DFT results

Q: What does rSCAN give for hexagonal PdSrP (P-6m2) (remark: doubtful)?
A: The mean density of states in a window of roughly ±0.4 eV centred on EF is 0.419 states/eV per atom.

Q: What does r²SCAN give for a neutral carbon-site vacancy (VC) (next to 6 Ti) in trigonal Ti2HfC2N (P3m1) (54-atom cell, from the pure elements)?
A: The ΔEf is 1.4 eV.

Task: estimate the TPSS result for a neutral arsenic-site vacancy (VAs) (site 4 of 4) in rhombohedral Al2PAs (R3m) (48-atom cell).
Answer: calculated largest energy gap near the Fermi level 0.601 eV and calculated HOMO-LUMO energy gap ΔEHL 0.000 eV

Q: What does HSE06 give for a (010) slab of orthorhombic Fe3B (triiron boride) (Pnma) (13.0 Å film)?
A: The magnetic moment is 2.0 μB/atom.

Task: estimate the r²SCAN result for S substituting for P in BaSrPd2P2 (P-3m1) (1 in 8).
Answer: ΔE_sub -1.1 eV

Task: estimate the r²SCAN result for the (11-20) surface of Zr2Ni3CuGa2 (P3m1) (8.2 Å film).
Answer: surface energy γ 2.0 J/m2

Q: What does r²SCAN give for monoclinic AlIn4As3Sb2 (010) (Cm) (8.7 Å film)?
A: The surface energy γ is 0.5 J/m2.

Q: What does PBEsol give for the (001) surface of Zr2Ag4Zn3 (Fmmm) (20.1 Å film)?
A: The vacuum work function is 4.7 eV.

Task: estimate the r²SCAN+D3(BJ) result for Hf substituting for Cu in CuCNS (P63mc) (1 in 8).
Answer: ΔE_sub 1.8 eV

Task: estimate the HSE06 result for Na2CdSiSe4 (I-42m).
Answer: unit-cell edge length a 7.596 Å, lattice constant c 6.704 Å, density ρ 4.313 g/cc, average nearest-neighbor distance 2.553 Å and shortest nearest-neighbor distance 2.291 Å

Q: What does PBEsol give for a vanadium-for-zirconium substitution in monoclinic Nb2ZrMgO8 (P2) (1 in 4)?
A: The ΔE_sub is 3.8 eV.

Task: estimate the LDA result for a mercury-for-silver substitution (HgAg) in hexagonal AgMg3Ca2 (P63/mmc) (1 in 6) (remark: doubtful: it includes the strain energy of another functional's geometry).
Answer: ΔE_sub -1.0 eV